Q: What does r2SCAN+rVV10 give for H2O2 on a-HfO2 with 6.7 F per nm² (coverage 0.84 per nm², intact) (remark: one small patch, and a learned potential made the glass; the surface is metastable, as it has a lower form; a bond of the surface opens)?
A: The sum of the net atomic Bader charges over the adsorbate is 0.04 e and the ΔE_vac on adsorption is -0.43 eV.

Task: estimate the rev-vdW-DF2//r2SCAN+rVV10 result for the etch step *Al + *OH + HF(g) + HF(g) → *Al-F + HF(g) + H2O(g) (HF turning OH into H2O, with a second HF as the proton's relay) on AlN(10-10) with coadsorbed OH (one on each surface Al) and H (one on each surface N) (0.93 nm² cell) (remark: not checked against measurements; the surface is metastable, as it has a lower form).
Answer: E(TS) − E(adsorbed reactants) 0.39 eV, ΔE‡ measured from the separated reactants -1.08 eV, backward activation energy Ea,b (adsorbed products as reference) 0.23 eV and overall activation barrier including desorption (largest uphill energy difference from any state to a later one) 1.07 eV

Task: estimate the r2SCAN-D4//ωB97X-D3(BJ) result for the gas-phase dissociation PtMe2(PMe3) → PtMe2 + PMe3 (remark: not checked against measurements).
Answer: bond cleavage energy at 0 K 1.81 eV

Task: estimate the hybrid DFT (HSE06) result for the point defect Os_Al in α-alumina (R-3c) (charge 0, spin 1/2, about C3 symmetry, nucleus: Os with 6 O at 2.02 to 2.04 Å, part of the defect and with the most spin) (remark: transition-metal guests' couplings missed their lab check; much of the isotropic part may be the PAW potential's error; the PAW potential made test molecules' isotropic parts too large; the orbital term is left out, and may be large; the isotropic part lacks core polarization; in a test radical the isotropic part was over 25% off the all-electron value).
Answer: isotropic hyperfine parameter a of ¹⁸⁹Os -306 MHz

Task: estimate the RPBE//rev-vdW-DF2 result for the reaction CH3OH* → CH3O* + H* on Ru(10-15) precovered with 1.2 DMPD per nm² (1.69 nm² cell, dmpd: 2,4-dimethylpentadienyl) (remark: the clean surface's cell may differ in width).
Answer: ΔEa,app (covered − clean), with gas-phase reference states 0.13 eV

Task: estimate the rev-vdW-DF2 result for TaBr/Al-terminated Al3Ta(110) with an Ta precoverage of 17.9 nm⁻² (1.4 nm² cell).
Answer: Bader net charge Q_ads -0.72 e, Δφ on adsorption 0.01 eV and ω_max of the adsorbate (harmonic) 135 cm^-1

Q: What does r2SCAN+rVV10//rev-vdW-DF2 give for the reaction SiH4* → SiH3* + H* on Ru/Si-terminated CsCl-type RuSi(110) precovered with 14.4 Si per nm² (0.97 nm² cell) (remark: the same calculation in rev-vdW-DF2 missed its lab check on clean surfaces' barriers; the surface itself rearranges)?
A: The activation energy (Ea) relative to the adsorbed reactant state is 0.93 eV, the Ea of the reverse step, with the products adsorbed apart as the reference is 1.35 eV and the apparent activation barrier, referenced to the gas-phase reactant is 0.72 eV.

Q: What does ωB97M-V/SMD//B3LYP-D4 give for acidic Ga–N hydrolysis (cluster: Ga(OH)2(H2O)-NH2, model for: GaN, etchant: aq. H3O⁺) (3 further explicit waters, etchant at 1 mol/L, hydrolysis) (remark: this method missed its lab check; includes the metal's uptake of water; the metal may hold too few waters)?
A: The relative Gibbs energy of the pre-reactive complex (25 °C, separated reactants as zero) is -9.7 kJ/mol.

Task: estimate the DFT (r2SCAN) result for a nearest-neighbor Vac_O–Mg_Si pair in low quartz (silica) (net spin 0 μB at charge 0 and 1 μB at charge -1, in a metastable form at charge -1).
Answer: mass-weighted lattice relaxation ΔQ between the 0 and -1 charge states 10.36 amu^½ Å and maximum atomic displacement between charge states 0 and -1 1.02 Å

Q: What does HSE06-D3(BJ)//r2SCAN+rVV10 give for the reaction Ni* + 2 Cl* + 2 H2(g) → NiH2(g) + 2 HCl(g) at the added Ni atom (originally bonded to 4 Cl) on NiCl2(10-14) with one added NiCl2 unit (1.44 nm² cell) (remark: r2SCAN+rVV10 missed its lab check on which materials etch; another spin state is close in energy; its electronic state is in doubt)?
A: The net reaction energy per atom removed is 4.34 eV.

Q: What does optB86b-vdW give for WSSe (Se-W-S upward) atop WSSe (S-W-Se upward), AbA AbA stacked (at +4% biaxial strain, sites lettered from the bottom, anions in capitals) (remark: not checked against measurements; sensitive to the choice of valence shells)?
A: The total energy referenced to the AbA BcB-stacked structure is 74.88 meV per unit cell and the interlayer separation measured between the facing planes of atoms is 3.812 Å.

Task: estimate the r2SCAN ΔSCF on r2SCAN+rVV10 geometries result for an Al atom (bonded to 3 Cl, and to F of the surface) of intact adsorbed AlCl3 on β-Si3N4 (0001) covered by 6.0 F and 6.0 NH per square nanometre (coverage 0.67 per nm²) (remark: its lab check passed, but had no case like this; its calibration, in a metal, may not carry over).
Answer: Al 2p3/2 core-level binding energy (CLBE, from the surface's pre-adsorption vacuum level, aligned to one measured peak) 81.00 eV